CsSrTaS4 in P21/m
functional: r2SCAN+rVV10
effective mass of electrons: 1.50 mₑ

RbCaCuCl4 in P21/m
functional: r2SCAN+SOC
SOC-induced valence-band spin splitting: 0.00 meV
linear spin-splitting coefficient for holes: 0.00 eV Å
conduction band spin-splitting energy: 0.00 meV
conduction-band spin-splitting coefficient α: 0.00 eV Å

CrVMoO7 in P-1
functional: r2SCAN+U
site-averaged Cr spin moment (incl. induced contributions): 3 μ_B

YHf2Cu6 in P6/mmm
functional: r²SCAN
average Bader volume per Y atom: 14.4 Å^3
average Bader volume per Hf atom: 14.7 Å^3
average Bader volume per Cu atom: 16.3 Å^3

Zr2Mn3Ni in R-3m
functional: r²SCAN
slope of ln(magnetic moment) vs. ln(volume): 0.96
modulus of hydrostatic compression: 109 GPa

Eu2(CN2)Br2 in C2/m
functional: r²SCAN
E_form: -1.57 eV per atom

BaAg6In4 in P-6
functional: r²SCAN
stiffness coefficient c11: 83.6 GPa
stiffness coefficient c12: 62.9 GPa
stiffness coefficient c13: 44.1 GPa
stiffness coefficient c33: 103 GPa
stiffness coefficient c44: 24.2 GPa

Zr2Ru5SiB2 in P4/mbm
functional: r²SCAN
E_form: -0.77 eV per atom

Co2VO3(PO4) in Cm
functional: r2SCAN+U
Co-site V_zz: 7.95 ×10²¹ V/m²
EFG asymmetry (Co): 0.08
magnitude of the Co quadrupole coupling constant: 80.7 MHz
highest nuclear quadrupole resonance frequency of cobalt: 17.3 MHz
V-site V_zz: 8.66 ×10²¹ V/m²
EFG asymmetry (V): 0.39

Ca3Mg2Au4 in C2/m
functional: r²SCAN
plasma energy ħω_p: 4.24 eV
Fermi velocity v_F (rms): 5.73 ×10⁵ m/s
ρλ: 17.4 ×10⁻¹⁶ Ω m²
lowest Drude plasma frequency: 3.65 eV
Drude plasma energy (maximum over directions): 4.91 eV
product of resistivity and electron mean free path along the most favourable axis: 13.9 ×10⁻¹⁶ Ω m²

Y4MgIr in F-43m
functional: r²SCAN
volume-normalized absorption cross section of a small nanosphere in water (400–700 nm): 18 μm²/μm³
volume-normalized absorption cross section of a small nanosphere in water (700–1350 nm): 5.9 μm²/μm³

Mg2HfNb3N6 in C2/m
functional: r²SCAN
Hf-5d N(E_F) per eV per Hf atom: 0.17
Nb-4d N(E_F) per eV per Nb atom: 0.78
N-2p N(E_F) per eV per N atom: 0.13